Simulation summary

When Ba4Bi2O (I4mm) (element: Ba) is calculated with PBEsol, harmonic, the root-mean-square displacement of Ba along one axis at 298 K by PBEsol is 0.125 Å. We ran PBEsol, harmonic on BiBa₃N (No. 160) (element: Ba) and found that its root-mean-square displacement of Ba along one axis at 298 K by PBEsol is 0.163 Å.